Computed values

Calculations on BiMg$_{2}$Ba$_{4}$AsSb$_{2}$ (#6) with HSE06 yield an average volume per atom of 37.0 Å³ per atom. With PBEsol, we obtain for Al$_{2}$Rh$_{3}$Fe (#123) (-3% uniaxial strain along [100]) a computed band gap of 0.00 eV. Calculations on TiMg$_{6}$O$_{8}$ (#225) (+0.75% uniaxial strain along [001]) with PBEsol yield a min. optical phonon freq. at Γ (imag. as negative) of 188.3 cm^-1. Calculations on VTa$_{2}$MoC$_{3}$ (#160) with SevenNet-0 (machine-learned potential) yield a C44 of 77.70 GPa, a Hill-averaged Poisson ratio of 0.319, a polycrystalline longitudinal sound velocity of 5.048 km s⁻¹, a polycrystalline shear wave velocity of 2.601 km s⁻¹ and a θ$_{D}$ from the mean sound velocity of 381.8 K. With HSE06, we obtain for SnSiO4 (Cmmm) (+2% uniaxial strain along [001], other dimensions held) a computed band gap of 3.83 eV. With BEEF-vdW, we obtain for HgGeS (#156) (-1.2% biaxial strain in the (0001) plane) a strain energy of 1.593 meV atom⁻¹ and a half-trace of the in-plane stress tensor (compression negative) of -0.652 GPa. With PBEsol, we obtain for L12 Ru$_{3}$Nb (#221) an average volume per atom of 14.3 Å³ per atom. With PET-MAD-S 1.6 (machine-learned potential), we obtain for CaSrNF (R3m) a C11 of 115.6 GPa, a C12 of 29.35 GPa, a C13 of 9.98 GPa, a C33 of 130.5 GPa and a C44 of -58.63 GPa.